compound, system, theory, remark, result
gas-phase dissociative electron attachment e⁻ + TeMe(NHtBu) → TeMe + NHtBu⁻, -, B2GP-PLYP-D3(BJ)//ωB97X-D3(BJ), not checked against measurements, thermochemical threshold energy at 0 K 1.30 eV
antiferrodistortive TiSrO₃, "Pt atom occupying a Ti lattice site (Pt_Ti), charge -1, spin 1/2, about C1 symmetry, nucleus: Pt with 6 O at 2.00 to 2.17 Å, part of the defect and with the most spin", HSE, some of the distortion may be the host's own, net spin on the atom (in its Voronoi cell) 0.608 electrons; net s spin on the atom (in its PAW sphere) 0.009 electrons; net p spin on the atom (in its PAW sphere) 0.001 electrons; net d spin on the atom (in its PAW sphere) 0.604 electrons